[r2SCAN+U shifted to the HSE06 gap] monoclinic Sr7Mn4O13 [#14]: direct optical absorption onset E_onset at 1 μm⁻¹ = 3.66 eV, calculated optical absorption onset relative to E_g = 0.02 eV, direct optical absorption onset E_onset at 10 μm⁻¹ = 4.47 eV, direct absorption coefficient at 589 nm = 0.00 per μm, ideal solar cell efficiency for a 0.5 μm thick absorber with direct absorption only = 0.6 %
[r2SCAN shifted to the HSE06 gap] orthorhombic NaBi3O4At2 [#38]: calculated optical absorption onset relative to E_g = 0.54 eV, direct optical absorption onset E_onset at 10 μm⁻¹ = 2.76 eV, direct absorption coefficient at 589 nm = 0.00 per μm, ideal solar cell efficiency for a 0.5 μm thick absorber with direct absorption only = 11.2 %